Simulation summary

Compound, Space group, experiment, Functional, Calculated band gap [eV]
tetragonal NaLiFe2O4, No. 82, -, r2SCAN+U, 3.43
trigonal K6CrMoO7F4, No. 156, -, DD-r2SCANH with spin-orbit coupling, 7.24
hexagonal LiF, No. 194, "LiF (Fm-3m): band gap 14.2 eV (single crystal, direct)", HSE06, 11.51
tetragonal BaAl2O4, No. 82, BaAl2O4 (P63): band gap 5.8 eV (approximate), HSE06, 5.86
tetragonal Ba3Pb2Fe4O11, No. 139, -, r2SCAN, 0.23
tetragonal Cs3Co5Fe2Se10, No. 119, -, r2SCAN, 0.00
tetragonal CuCo3SnSe5, No. 115, -, r2SCAN, 0.00
tetragonal Ca4Mn4Si3C, No. 99, -, r2SCAN, 0.00
rhombohedral Y4Zn2As2O5, No. 166, -, HSE06, 1.51